| Crystal | Space group | Case | Functional | Remark | ²⁹Si isotropic hf coupling (A_xx + A_yy + A_zz)/3 [MHz] | Anisotropic part b of the silicon-29 hyperfine interaction (where A∥ = a + 2b) [MHz] |
|---|---|---|---|---|---|---|
| elemental silicon | - | Ir at an interstitial site, charge 0, spin 1/2, about Cs symmetry, nucleus: Si with 4 Si at 2.35 to 2.36 Å, 8.12 Å from the atom with the most spin, mean of 2 alike | DFT-HSE06 | the isotropic part lacks core polarization | -12.7 | -1.46 |
| 4H-carborundum | - | Cl–H defect pair (Cl_C–H_i), 4H polytype, charge -1, spin 1/2, on the hexagonal site of C, about C1 symmetry, nucleus: Si with 4 C at 1.89 to 1.91 Å and 1 Si at 2.64 Å, 2.64 Å from the atom with the most spin | DFT-HSE06 | rough, as it's sensitive to the k-mesh; the isotropic part lacks core polarization | -2.11 | -1.64 |
| β-Si3N4 | P63/m | Al on Si's site next to a vacancy of N, charge -1, spin 1/2, on the N site with 3 Si at a mean 1.73 Å, about Cs symmetry, nucleus: Si with 3 N at 1.75 to 1.76 Å, 3.02 Å from the atom with the most spin | r2SCAN on HSE06 geometries | the isotropic part lacks core polarization | -579 | -30.8 |